First-principles data

PBE+D3(BJ) gives Cu2PBr [P3m1] a formation energy of -0.06 eV/atom. DFT (PBE) gives AlGaNAs [#156] a formation energy of -0.23 eV/atom. MACE-MPA-0 (machine-learned potential) gives V$_2$TaHfSi$_4$ [#47] a formation energy of -0.27 eV/atom. DFT (PBEsol) gives SnTiPb$_2$O$_6$ [#25] a formation energy of -1.91 eV/atom. DFT (PBEsol) predicts that Zr$_2$Ta$_3$C$_3$Si$_2$ [#160] has a formation energy of -0.63 eV/atom. DFT (PBE) predicts that PbCdS2 [P3m1] has a formation energy of -0.49 eV/atom. r2SCAN+rVV10 gives Ta$_2$LiO$_5$ [#59] (remark: doubtful: it includes the strain energy of another functional's geometry) a formation energy of -2.81 eV/atom. DFT (r2SCAN) gives Li4WO4 [I4/m] (remark: doubtful: it includes the strain energy of another functional's geometry) a formation energy of -2.05 eV/atom. PET-OMAD-S (machine-learned potential) predicts that InB7P5As3 [Cm] has a formation energy of -0.10 eV/atom. SevenNet-l3i5 (machine-learned potential) gives Hf$_2$CaSrO$_6$ [#44] a formation energy of -3.39 eV/atom. DFT (r2SCAN) gives Pt$_4$NaSb$_2$ [#166] a formation energy of -0.33 eV/atom. PBE+U predicts that Mn$_2$Nd$_2$BaO$_7$ [#139] has a formation energy of -2.97 eV/atom. DFT (r2SCAN) gives cubic germanium monotelluride (remark: doubtful: it includes the strain energy of another functional's geometry) a formation energy of 0.01 eV/atom. When GeTe (R3m) is measured, the formation enthalpy is -33.5 kJ/mol, or -0.174 eV/atom. WC gives Ga$_3$PAsSb [#156] (remark: doubtful: it includes the strain energy of another functional's geometry) a formation energy of -0.22 eV/atom. DFT-LDA gives ReMo$_3$S$_8$ [#187] (remark: doubtful: it includes the strain energy of another functional's geometry) a formation energy of -0.94 eV/atom. DFT (PBE) gives LaCo9Zn2 [R-3m] a formation energy of 0.04 eV/atom. DFT (PBEsol) gives BiInAu$_4$ [#187] a formation energy of 0.04 eV/atom. DFT-LDA predicts that TiVSi4 [F222] has a formation energy of -0.61 eV/atom. DFT (PBE) gives LaMn2Ge2 [I4/mmm] (spins ferromagnetic) (remark: doubtful: it includes the strain energy of another functional's geometry) a formation energy of -0.40 eV/atom. PBE+D3 gives Cu2HgSiSe4 [I-4] a formation energy of -0.24 eV/atom. DFT (r2SCAN) predicts that C$_3$Si$_5$ [#160] (remark: doubtful: it includes the strain energy of another functional's geometry) has a formation energy of 0.16 eV/atom. DFT-LDA predicts that LaLiP$_2$O$_7$ [#119] has a formation energy of -2.57 eV/atom. LAK predicts that diphosphorus triselenide (P$_2$Se$_3$) [#14] (remark: doubtful: it includes the strain energy of another functional's geometry) has a formation energy of 0.02 eV/atom. DFT (r2SCAN) gives Sr2RuNbO6 [P4/mmm] (remark: doubtful: it includes the strain energy of another functional's geometry) a formation energy of -2.70 eV/atom. PBE+U gives MnK$_4$Si$_2$O$_7$ [#2] a formation energy of -2.54 eV/atom. MACE-MPA-0 (machine-learned potential) gives Al$_2$GaIn$_3$Sb$_6$ [#115] a formation energy of -0.14 eV/atom. DFT (PBE) gives ZrSiGe$_2$ [#156] a formation energy of -0.07 eV/atom. DFT (r2SCAN) predicts that monoclinic tungsten(VI) oxide [#14] (remark: doubtful: it includes the strain energy of another functional's geometry) has a formation energy of -2.27 eV/atom. Experiment gives WO3 (P21/c) a formation enthalpy of -840 kJ/mol (yellow, 298 K). DFT (PBEsol) gives V$_2$GdPbO$_5$ [#123] (remark: doubtful) a formation energy of -2.29 eV/atom. PBE+D3(BJ) gives ScB7N8 [Cmm2] a formation energy of -0.96 eV/atom. DFT (PBEsol) predicts that IrRuGeSi [#4] has a formation energy of -0.43 eV/atom. optB88-vdW predicts that ordered Hf$_{0.5}$Ti$_{0.5}$C [#166] has a formation energy of -1.00 eV/atom.